First-principles data

DFT (r2SCAN) predicts that Rb₂VOF₅ (I4mm) has a net magnetic moment of 0.0 μB per atom.
r2SCAN+D4 predicts that boron thiophosphate (I222) has a density of 2.14 g/cm³. When BPS4 (I222) is measured, the density is 1.98 g/cm³ (α, orthorhombic, experimental, not X-ray).